Simulation summary

- Pd₂AgZn₅ (I4/mmm, No. 139): DFT-r2SCAN Pd-site Vzz 1.01 ×10²¹ V/m², Pd quadrupolar asymmetry parameter ηQ 0.00, magnitude of the Pd quadrupole coupling constant 16.1 MHz, highest NQR transition frequency for Pd 4.82 MHz, Ag-site Vzz -3.07 ×10²¹ V/m², Ag quadrupolar asymmetry parameter ηQ 0.00
- Y2MnRu3 (R-3m): DFT-r2SCAN volume-normalized absorption cross section of a small nanosphere in water (400–700 nm) 13 μm²/μm³, volume-normalized absorption cross section of a small nanosphere in water (700–1350 nm) 3.2 μm²/μm³
- VO2(IO3) (Cc): r2SCAN with spin–orbit coupling valence-band spin splitting 0.00 meV, spin-splitting energy ΔE (CB) 4 meV, spin-splitting parameter α of the conduction band 0.06 eV Å
- Zr2RhGe2 (P4/mbm): DFT-r2SCAN unscreened Drude plasma energy 2.01 eV, minimum unscreened plasma energy over polarizations 1.29 eV, lowest plasmon energy 16.32 eV, percentage of solar radiation absorbed by an opaque slab 49 %, luminous transmittance of a 10 nm thick film 21 %, spectral width of the indefinite-permittivity range 0.04 eV
- ordered Ca₄As₂.₅P₀.₅ (I4̄, No. 82): r2SCAN+rVV10 G-modulus 26.8 GPa, Young modulus 68.5 GPa, Poisson ratio (ν) 0.28, mass per unit volume 3.48 g/cm³, incompressibility K 51.1 GPa, universal anisotropy index A^U 0.47
- InNF (C2/m, No. 12): r2SCAN+rVV10 effective mass of electrons along the crystallographic a axis 0.40 m_e, electron effective mass along [010] 0.45 m_e, effective mass of electrons along the ab-plane normal 3.6 m_e
- Ba₆NiAg₂ (P2₁/c, No. 14): DFT-r2SCAN Ni-site Vzz -1.37 ×10²¹ V/m², Ni quadrupolar asymmetry parameter ηQ 0.41, magnitude of the Ni quadrupole coupling constant 5.37 MHz, highest NQR transition frequency for Ni 2.76 MHz, Ag-site Vzz 3.73 ×10²¹ V/m², Ag quadrupolar asymmetry parameter ηQ 0.60
- CaMgSnO₄ (Imma, No. 74): DFT-r2SCAN bulk-to-shear modulus ratio 3.18, P-wave velocity VP 6.41 km s⁻¹, transverse sound velocity 3.02 km s⁻¹, Debye sound velocity vD 3.40 km s⁻¹, Debye characteristic temperature 430 K, minimum lattice thermal conductivity κ_min 1.2 W/(m K)